Computed values

Cu2HfSe3 (P21/m, no. 11) was studied in r2SCAN, where its mh* (harmonic average over directions) equals 0.420 m₀ and its median optical transition energy E_med equals 3.695 eV.
The (100) surface of Y3InS (Cmcm) (3.9 Å film) was studied in PBEsol, where its vacuum work function equals 2.8 eV.
Experiment gives undoped CdSnO3 (ilmenite, R-3) a band gap of 3.07 eV. Within r2SCAN, the C_i^0 defect in ilmenite CdSnO3 (R-3, no. 148) (calculated in a cell of 40 atoms) is found to have a theoretical width of the largest electronic gap close to EF of 2.073 eV and a theoretical occupied-unoccupied gap of 0.017 eV.
The Ge_Sn^0 defect in AgSn2GeAs4 (I-42m, no. 121) (calculated in a cell of 32 atoms) was studied in AM05, where its electronic DOS in a window of about ±0.4 eV centered on the Fermi energy equals 0.331 states/eV per atom.
The (100) surface plane of IrPdGe2 (Pmn21, no. 31) (7.3 Å slab) was studied in HSE06 (remark: doubtful: it includes the strain energy of another functional's geometry), where its surface energy equals 1.7 J/m^2.
Within HSE06, the Mg_i^0 defect in MgCd2S2Se (Cm, no. 8) (calculated in a cell of 36 atoms) is found to have a maximum host-atom displacement of 1.654 Å.
The Ga_Al defect in Ti3Al (Pm-3n, no. 223) (on 1 of 8 sublattice sites) was studied in r2SCAN, where its electronic DOS in a window of about ±0.4 eV centered on the Fermi energy equals 1.352 states/eV per atom.
Ba4ZrTa2RuO12 (R-3m) was studied in MACE-MPA-0 (machine-learned potential), where its average volume per atom equals 15 Å^3/atom.
The Cr_Cd defect in wurtz-stannite Cu2CdSiS4 (on 1 of 4 sublattice sites) was studied in PET-OMat-S (machine-learned potential), where its energy of substitution equals 0.8 eV.
Within PBEsol, the K_Cs defect (18-fold site) in Cs6Fe2O5 (Cm, no. 8) (on 1 of 12 sublattice sites) is found to have a theoretical width of the largest electronic gap close to EF of 1.299 eV and a theoretical occupied-unoccupied gap of 1.299 eV.
Within HSE06, the (100) surface plane of Au6AgIn2 (P42/mnm, no. 136) (8.9 Å slab) is found to have an electronic DOS in a window of about ±0.2 eV centered on the Fermi energy of 0.267 states/eV per atom.
The (100) surface plane of CoSi (Pnma, no. 62) (7.9 Å slab) was studied in HSE06, where its theoretical band gap Eg equals 0.0 eV.
Within HSE06, the Vac_Ge^0 defect (site 3 of 4) in Pt4Ni4Ge5Si3 (Cm, no. 8) (relative to the pure elements, supercell of 32 atoms) (remark: doubtful: it includes the strain energy of another functional's geometry) is found to have an energy of formation of 1.3 eV.
Within r2SCAN+D3(BJ)-ATM, Ti2C (Pnma, no. 62) is found to have an average volume per atom of 13 Å^3/atom.
Within r2SCAN, Ir substituting for V in Ba3V2O8 (R-3m) (1 in 8) is found to have an energy of substitution of 9.0 eV.
A sheet of SnGeSb4Te8 (Pm) (1 layer) was studied in rVV10, where its theoretical Eg^dir equals 0.398 eV.